First-principles data

ScGaAl2N4 (Pm, monoclinic) / mBJ / electron effective mass: 0.37 mₑ
LiNiO6Cl (P312, trigonal) / SevenNet-l3i5 (machine-learned potential) / average volume per atom: 10 A^3/atom
Ga3AlN3P (P3m1) / PBE+D3 (remark: doubtful: it includes the strain energy of another functional's geometry) / enthalpy of formation: -0.6 eV per atom
I-AuBr (I41/amd), +3% biaxial strain in the (001) plane, other dimensions held / optB88-vdW / electron effective mass: 0.69 mₑ